Computed values

crystal, system, functional, remark, C_Q(¹¹⁵In) [MHz]
amorphous InGaZnO4 cooled from the melt at 3 K/ps, "In atom (bonded to 6 O at 2.11 to 2.30 Å), pristine structure from quench run 7", LAK on r2SCAN geometries, "such values missed their lab check, which had only other elements; a learned potential made the glass; the sign means little, as η is near 1", -191